Computed values

We ran DFT (PBEsol) on Zn-Si co-doped wurtzite AlN with 8.33% Zn and 8.33% Si on the cation sites (0 GPa, one Al₄₀Zn₄Si₄N₄₈ quasirandom supercell, spatially uniform +P to −P switching through P6_3/mmc) (remark: not checked against measurements) and found that its polarization reversal barrier is 222.3 meV per formula unit, its end-point energy difference of the switching path (final minus initial) at fixed dopant arrangement is 0.6 meV per formula unit and its ferroelectric polarization Ps along c, half of the total reversal 2P_s is 135.5 μC/cm2.
We ran a collision-limit estimate on ωB97M-V//PBE0-D3(BJ) on the gas-phase reaction Ag(acac) → Ag + acac (acac: acetylacetonato) (remark: not checked against measurements) and found that its common logarithm of an upper bound on the high-pressure-limit rate constant in s⁻¹ at 200 °C is -9.9, its common logarithm of an upper bound on the high-pressure-limit rate constant in s⁻¹ at 300 °C is -5.2 and its common logarithm of an upper bound on the high-pressure-limit rate constant in s⁻¹ at 400 °C is -1.9.
When the reaction CH3* + H* → CH4(g) (recombinative desorption) at two bonded surface atoms (Ga-CH3 and As-H) on otherwise bare Al₀.₅Ga₀.₅As(110) (A = 1.36 nm² per surface cell) is calculated with HSE06-D3(BJ)//r2SCAN+rVV10 (remark: r2SCAN+rVV10 missed its lab check on barriers; a higher saddle may lie on the way; one random arrangement of the alloy), the activation energy is 1.61 eV and the backward barrier from the adsorbed products is 1.94 eV.
When polar orthorhombic (Pca21) Hf0.5Zr0.5O2 with Ce on 6.25% of the cation sites ((111) film at 0% biaxial strain, one quasi-random Hf15Zr15Ce2O64 cell, uniform polarization reversal with the polar and spacer layers swapping roles) is calculated with DFT-LDA (remark: not checked against measurements), the polarization reversal barrier is 42.7 meV per formula unit, the end-point energy difference of the switching path (final minus initial) at fixed dopant arrangement is -0.3 meV per formula unit and the ferroelectric polarization Ps along c, half of the total reversal 2P_s is 53.4 μC/cm2.
We ran DD-RSH-CAM on the point defect Mn(Ga) in wurtzite GaN (space group No. 186) (remark: less sure for a partly filled d or f shell; a charge may not be stable; this method missed its lab check) and found that its double donor level (+2/+1) above Ev is 0.27 eV and its double donor level (+2/+1) below Ec is 3.37 eV.
When tetragonal P42/nmc Hf₀.₅Zr₀.₅O₂ with Al and Ta substituting 12.5% and 12.5% of the cations, respectively (relaxed lattice parameters and positions (zero stress), one Hf₁₂Zr₁₂Al₄Ta₄O₆₄ SQS, no configurational averaging) is calculated with HSE06 on r2SCAN+rVV10 geometries (remark: the same calculation in r2SCAN+rVV10 missed its lab check; the tetragonal cell is distorted, and is tetragonal only on average), the energy above the polar orthorhombic phase (Pca2_1) is -8.4 meV per formula unit.
We ran ωB97M-V/SMD//B3LYP-D4 on aqueous-phase scission of the yttrium–oxygen bond in YCl₂(H₂O)-OY(OH)₂(H₂O) (a molecular model for Y₂O₃) by H₃PO₄ (extra explicit waters: 3, etchant: 1 M, path: new group binds to the metal first) (remark: this method missed its lab check; includes the metal's uptake of water; the metal may hold too few waters; forms with a further bridge, which can be much lower, were left out) and found that its electronic energy of the product complex relative to the isolated reactants is -242.9 kJ mol⁻¹.
When an F atom (in F5W; bonded to W, and to Al of the surface; F-W 2.12 Å, F-surface Al 1.83 Å) of reacted WF6 (split into F5W (on Al and Ni) and F (on Al)) on pristine NiAl(110) (surface coverage 1.08 nm⁻²) is calculated with RPBE ΔSCF on r2SCAN+rVV10 geometries (remark: not checked against measurements; other products may be lower), the F 1s binding energy shift relative to F bonded to W in gas-phase WF₆ (work function of the adsorbate-free surface added) is -3.57 eV.